Calculated properties

formula  system  method  remark  result
reaction Co(acac)2(g) + 16/3 O3(g) → Co(s) + 10 CO2(g) + 7 H2(g)  acac: acetylacetonate  ωB97M(2) with measured sublimation enthalpies  the same calculation in ωB97M-V missed its lab check  ΔH_298K for the reaction -42.09 eV
(111) face of bare rhodium  ordered monolayer of the phosphonic acid C12H11O3P (R-PO(OH)2 → RPO3H* + ½ H2, R = biphenyl-4-yl), 3.22 molecules per nm², 1 per cell  rev-vdW-DF2  this kind of calculation missed its lab check; such tilts were far too large  tilt angle of the tails relative to the surface normal 40 deg
fluorinated bixbyite Y₂O₃(111) surface (3.1 bridging F/nm²)  C atom (in C5HF6O2; bonded to 3 F and C; C-F 1.33 to 1.38 Å, C-C 1.53 Å) of reacted hexafluoroacetylacetone (enol) (split into C5HF6O2 (on Y) and H (on O)), coverage 0.52 per nm²  PBEsol ΔSCF on r²SCAN+rVV10 geometries  its lab check passed, but had no case like this; other products may be lower; less sure, as electrons probably drifted into a level that the hole pulls down  C 1s binding energy (referenced to the vacuum level of the adsorbate-free surface, calibrated to one measured line) 297.45 eV
gaseous AsH(OiPr)2  name: diisopropoxyarsine  G0W0@ωB97X-D3(BJ)//ωB97X-D3(BJ)  -  ionization energy of occupied level 7, counted from the highest, degenerate levels grouped 13.1 eV; ionization energy of occupied level 8, counted from the highest, degenerate levels grouped 13.4 eV; ionization energy of occupied level 9, counted from the highest, degenerate levels grouped 13.6 eV; ionization energy of occupied level 10, counted from the highest, degenerate levels grouped 13.8 eV; ionization energy of occupied level 11, counted from the highest, degenerate levels grouped 14.7 eV; ionization energy of occupied level 12, counted from the highest, degenerate levels grouped 15.2 eV
Ni(EtCp)2 adsorbed on Ni/Si-terminated NiSi(010) (axes b < a < c)  -  r²SCAN+rVV10//rev-vdW-DF2  the same calculation in rev-vdW-DF2 missed its lab check  Ead (negative = bound) -2.37 eV; ΔEf (vs. Ni(s), CH₄(g), H₂(g)) 14.26 eV
O on N's site with added H near the interface of Si3N4 on the polar faces of GaN  6.0 Å into the GaN from interface 2, the N face, (000-1), of GaN against Si3N4  HSE06  one site in one model  total spin moment in charge state 0 0.00 Bohr magnetons
I-terminated Si(100)-(2×1) (one I per dimer atom)  etch step (*Si)2(*SiI)SiI + MeOH(g) → (*Si)2(*SiI)Si(OCH3) + HI(g) (MeOH replacing I), 1.18 nm² cell  HSE06-D3(BJ)//r²SCAN+rVV10  includes the strain of a crowded layer; its k-points omit Γ, so the gap may be too wide  computed initial thin-slab band gap including surface states 1.85 eV; energy of the highest occupied state of the initial slab, referenced to vacuum -5.86 eV; E_LUMO (slab, before reaction, vs. vacuum) -4.02 eV
indium gallium oxide (amorphous, 1 In per 2 Ga)  Ga atom (bonded to 4 O; 3.54 Å from the defect) at an O vacancy holding one H (charge +1; as H on metal; the missing O was bonded to 3 Ga; nearest metals Ga at 1.6 Å, Ga at 2.8 Å, Ga at 2.9 Å, In at 3.1 Å and Ga at 3.5 Å)  r2SCAN  such values missed their lab check; a learned potential made the glass; the sign means little, as η is near 1  ⁷¹Ga quadrupole coupling constant (C_Q) -16.6 MHz; EFG tensor asymmetry 0.92